Calculated properties

formula  case  functional  remark  defect concentration for a 10% reduction in lattice thermal conductivity at 300 K [cm^-3]  defect concentration for a 50% reduction in lattice thermal conductivity at 300 K [cm^-3]
aluminum nitride  interstitial ruthenium atom, direction-averaged, defect charge +2, carrier-phonon scattering not included  HSE06 (partly with r2SCAN force constants) + T-matrix and Boltzmann transport  the same calculation in r2SCAN missed its lab check on dopants that give free carriers; the defect's scattering is probably a little low  3.6e+18  4.4e+19